Simulation summary

* ZrFeCoSn in F-43m: r2SCAN meta-GGA calculated electronic band gap Eg with SOC included 0.00 eV
* Ga10GeO20Pb3 in C2/m: r2SCAN meta-GGA effective electron mass at 6° to the [10−1] direction 0.59 m0, electron m* at 21° relative to the a–b plane normal 0.89 m0, electron mass parallel to the b-axis 1.1 m0